formula & system & theory & remark & result \\
\hline
tetragonal-phase (P4mm) PbTiO3(001) with SrO-terminated SrRuO3(001) top and bottom contacts shorted together & 9 cation planes thick, ending in TiO2, cubic perovskite SrRuO3 strained to fit the film, abrupt single-domain model, polarity named as it started & r2SCAN+rVV10 & not checked against measurements & mean out-of-plane polar cation–anion displacement δ_z in the bulk crystal 0.41 Å \\
reaction 3 NiSi(s) + Ni(PF3)4(g) → 2/3 Ni5P4(s) + 2/3 NiP2(s) + 3 SiF4(g) & - & optB88-vdW//rev-vdW-DF2 & this method missed its lab check, putting depositions too far uphill & electronic energy of reaction -9.22 eV; Gibbs free energy of reaction at 200 °C and 1 bar partial pressure of each gas -10.45 eV; Gibbs free energy of reaction at 300 °C and 1 bar partial pressure of each gas -10.69 eV; Gibbs free energy of reaction at 400 °C and 1 bar partial pressure of each gas -10.91 eV \\